Computed values

Crystal; Symmetry; Method; Volume [Å³ per atom]
Ba3InGaSi2; Imm2; r²SCAN; 32.3
SrCaMnNbO6; I-4m2, no. 119; r²SCAN+U; 12.3
Na2PbBiBr8; P2/m, no. 10; r²SCAN+rVV10; 32.3
Sr3H5F; Cmcm, no. 63; r²SCAN; 15.7
La2Ir4CuSn3; P-4m2, no. 115; r²SCAN; 21.0
BaLaIO6; P312, no. 149; r²SCAN; 17.9
ordered LiZrPtGa0.5Al0.5; P-4m2, no. 115; r²SCAN; 15.8
CsKGeBr4; I4mm, no. 107; r²SCAN+rVV10; 36.1